[vdW-DF2] O3/H(1 ML, fcc)/Co(0001), coverage 1.19 per nm², reacted: split into O2H (with H from the surface, on Co) and O (on Co), 1 O-O bond opened (remark: not checked against measurements; other products may be lower): reactive adsorption energy from the gas (negative if exothermic) = -3.85 eV
[HSE06-D3//r2SCAN+rVV10] H2O2 on hydroxylated wurtzite ZnO(0001) (5.6 bridging OH/nm²), coverage 0.92 per nm², reacted: split into O2H (on Zn) and H (on O), 1 O-H bond opened (remark: not checked against measurements; the slab has an unscreened polarization field; other products may be lower): reactive adsorption energy from the gas (negative if exothermic) = -1.69 eV